Simulation summary

- cubic zinc telluride, bismuth atom occupying a zinc lattice site (Bi_Zn): DD-RSH-CAM shortest Bi–Zn bond length, q = -3 2.67 Å, distance of the Bi atom from the lattice site, charge -3 1.80 Å